DFT results

| Formula | Space group | System | Theory | Remark | Result |
|---|---|---|---|---|---|
| cubic molybdenum | Im-3m, cubic | - | r2SCAN+SOC | - | density of states within about 0.4 eV of the Fermi energy 0.629 states/eV per atom |
| Be2Zn3Se5 | R3m | neutral Se vacancy (site 4 of 5), 40-atom cell, from the pure elements | r2SCAN+D4 | - | formation enthalpy 5.44 eV |
| monoclinic MoCaBa2O6 | C2/m, monoclinic | (010) surface plane, 8.8 Å film | HSE06 hybrid DFT | - | calculated band-gap energy 3.25 eV |
| orthorhombic Sc3Se2S | Immm, orthorhombic | - | SevenNet-0 (machine-learned potential) | - | V/N 19.7 Å^3/atom |
| monoclinic lithium triniobate | Cm, monoclinic | lead incorporated on the lithium sublattice, 1 in 4 | SevenNet-0+D3(BJ) (machine-learned potential) | - | energy of substitution 1.98 eV |
| tetragonal AgRh2Si | P4/mmm, tetragonal | - | HISS | - | density of states within about 0.4 eV of the Fermi energy 0.312 states/eV per atom |
| Nb3S4 | P-3m1 | - | DFT-LDA | - | density of states within about 0.4 eV of the Fermi energy 0.328 states/eV per atom |
| tetragonal Pd4Sr2P3Sb | P-4m2, tetragonal | neutral palladium vacancy (site 3 of 3), 30-atom cell, from the pure elements | PET-MAD-S 1.6 (machine-learned potential) | - | formation enthalpy 0.75 eV |
| In6NP4As | P3m1 | neutral In-on-P antisite (site 4 of 4), 36-atom cell | r2SCAN meta-GGA | - | average displacement of first-nearest-neighbor atoms away from the defect site 0.174 Å; displacement d_max of the most displaced host atom 0.362 Å |
| hexagonal ruthenium monoboride | P-6m2, hexagonal | zinc incorporated on the ruthenium sublattice, 5.56% Zn | rev-vdW-DF2 | - | density of states within about 0.4 eV of the Fermi energy 0.334 states/eV per atom |
| TiVO4 | Pmc21 | (110) surface, 10.4 Å film | HSE06 hybrid DFT | - | mean nearest-neighbor separation 1.765 Å; distance between the top and bottom atomic planes of the slab 8.969 Å; smallest interatomic separation 1.655 Å |
| PtPd5Ag4 | P4/mmm | (110) surface, 5.9 Å film | HSE12s | - | calculated band-gap energy 0.00 eV |
| trigonal Y3PBi2 | P-3m1, trigonal | (10-10) surface plane, 7.3 Å film | r2SCAN meta-GGA | - | workfunction 3.06 eV |
| Ni2AgCuIn8 | P422 | (110) surface, 9.3 Å film | r2SCAN+rVV10 | - | workfunction 4.62 eV |
| trigonal Mo3TaS7Te | P3m1, trigonal | antimony incorporated on the sulfur sublattice (site 1 of 7), 1 in 28 | HSE12s | - | density of states within about 0.4 eV of the Fermi energy 0.142 states/eV per atom |
| orthorhombic GaCd2LiSe2S2 | Fmm2, orthorhombic | - | HSE06 hybrid DFT | doubtful: it includes the strain energy of another functional's geometry | ΔE_mix vs. I-42m LiCd2GaS4 and I-42m LiCd2GaSe4 6.068 meV per atom |